compound; symmetry; system; theory; remark; ²⁷Al nuclear quadrupole coupling constant (NQCC) [MHz]
wurtzite AlN; P63mc; S on N's site next to Zr on Al's site, charge 0, spin 1, about C3v symmetry, nucleus: Al with 4 N at 1.83 to 1.91 Å, 3.2 Å from the atom with the most spin, mean of 6 alike; PBEsol on HSE06 geometries; the sign means little, as η is near 1; -3.60